{"formula": "Fr2PdH6", "sg": "Fm-3m", "xc": "TASK", "conduction-band effective mass [m₀]": 1.29}